According to HSE06 with spin-orbit coupling, demicheleite-(Cl) (bismuth sulfide chloride) (lattice parameters and atomic positions from r2SCAN+rVV10) has a computed lowest direct bandgap of 1.97 eV. As measured, it has a band gap of 1.89 eV (SbSI type).

According to HSE06+D3, rock salt sodium fluoride has a computed lowest direct bandgap of 8.83 eV. In experiments on it, the band gap is 11.5 eV (approximate).